Sr2YSbO6 (R-3) was studied in r²SCAN (remark: without LO-TO splitting), where its highest-frequency Γ mode without LO–TO splitting equals 757 1/cm. Ag2SeF6 (C2/m) was studied in r²SCAN (remark: has imaginary modes; without LO-TO splitting), where its highest-frequency Γ mode without LO–TO splitting equals 518 1/cm. Electrons in BiAlO3 (Pcca) was studied in r²SCAN with spin–orbit coupling, where its 900 K Seebeck coefficient when doped to 1e+18 carriers per cubic centimeter equals -533 μV K⁻¹, its 900 K Seebeck coefficient when doped to 1e+19 carriers per cubic centimeter equals -336 μV K⁻¹ and its 900 K Seebeck coefficient when doped to 1e+20 carriers per cubic centimeter equals -156 μV K⁻¹. Within HSE06 with spin–orbit coupling, n-type conduction in HfSi2O6 (C2/c, monoclinic) (remark: The electrons are so heavy that they may hop rather than move in bands, which the calculation assumes) is found to have a 600 K Seebeck coefficient when doped to 1e+18 carriers per cubic centimeter of -806 μV K⁻¹, a 600 K Seebeck coefficient when doped to 1e+19 carriers per cubic centimeter of -608 μV K⁻¹, a 600 K Seebeck coefficient when doped to 1e+20 carriers per cubic centimeter of -409 μV K⁻¹ and a 600 K Seebeck coefficient when doped to 1e+21 carriers per cubic centimeter of -211 μV K⁻¹. Positive charge carriers (holes) in olivine LiScGeO4 was studied in r²SCAN with spin–orbit coupling, where its 300 K Seebeck coefficient when doped to 1e+18 carriers per cubic centimeter equals 695 μV K⁻¹, its 300 K Seebeck coefficient when doped to 1e+19 carriers per cubic centimeter equals 497 μV K⁻¹, its 300 K Seebeck coefficient when doped to 1e+20 carriers per cubic centimeter equals 302 μV K⁻¹ and its 300 K Seebeck coefficient when doped to 1e+21 carriers per cubic centimeter equals 132 μV K⁻¹. HgSnSe (P3m1) was studied in r²SCAN+rVV10, where its dNN(Sn–Se) equals 2.83 Å and its dNN(Hg–Sn) equals 3.08 Å. Within r²SCAN with spin–orbit coupling, n-type conduction in zinc aluminum selenide (Fd-3m, cubic) is found to have a 300 K Seebeck coefficient when doped to 1e+18 carriers per cubic centimeter of -443 μV K⁻¹, a 300 K Seebeck coefficient when doped to 1e+19 carriers per cubic centimeter of -261 μV K⁻¹, a 300 K Seebeck coefficient when doped to 1e+20 carriers per cubic centimeter of -118 μV K⁻¹ and a 300 K Seebeck coefficient when doped to 1e+21 carriers per cubic centimeter of -30 μV K⁻¹. Within r²SCAN with spin–orbit coupling, positive charge carriers (holes) in potassium barium phosphate (Pnma, orthorhombic) (remark: The holes are so heavy that they may hop rather than move in bands, which the calculation assumes) is found to have a 900 K Seebeck coefficient when doped to 1e+18 carriers per cubic centimeter of 861 μV K⁻¹, a 900 K Seebeck coefficient when doped to 1e+19 carriers per cubic centimeter of 662 μV K⁻¹, a 900 K Seebeck coefficient when doped to 1e+20 carriers per cubic centimeter of 464 μV K⁻¹ and a 900 K Seebeck coefficient when doped to 1e+21 carriers per cubic centimeter of 265 μV K⁻¹. 4H-niobium diselenide (P-6m2, hexagonal) was studied in r²SCAN+rVV10, where its vibrational contribution to the free energy at 50 K equals 31 meV/atom, its vibrational contribution to the free energy at 100 K equals 28 meV/atom, its vibrational contribution to the free energy at 200 K equals 10 meV/atom, its vibrational contribution to the free energy at 298 K equals -19 meV/atom, its vibrational contribution to the free energy at 600 K equals -151 meV/atom and its vibrational contribution to the free energy at 1000 K equals -385 meV/atom. GaAl3N4 (Pm, monoclinic) was studied in r²SCAN, where its maximum thickness-shear electromechanical coupling coefficient k² equals 4.5 %, its maximum e31,f equals 0.87 C/m2 and its energy-harvesting figure of merit FOM_max equals 8.7 GPa. Within r²SCAN+U, AgCuFeF6 (C2/c, monoclinic) is found to have an rms displacement of Ag along the a axis at 298 K of 0.142 Å, an rms displacement of Ag along the b axis at 298 K of 0.136 Å, a r.m.s. amplitude of thermal vibration of Ag along the c-axis at T = 298 K of 0.120 Å, an rms displacement of Cu along the a axis at 298 K of 0.112 Å, an rms displacement of Cu along the b axis at 298 K of 0.105 Å and a r.m.s. amplitude of thermal vibration of Cu along the c-axis at T = 298 K of 0.149 Å. Within r²SCAN, tantala (Cm, monoclinic) (300 K) is found to have a cutoff frequency for 50% of the phonon heat transport of 56 1/cm and a cutoff frequency for 90% of the phonon heat transport of 257 1/cm.